Simulation summary

Calculations on substitutional Nb at the Mo site 5.0 Å below the Si-terminated (112) surface of tetragonal MoSi₂ with RPBE on rescaled rev-vdW-DF2 geometries (remark: the same calculation in rev-vdW-DF2 missed its lab check on pure metals) yield a Nb_Mo defect formation energy with chemical potentials from solid Nb and solid Mo of 0.27 eV.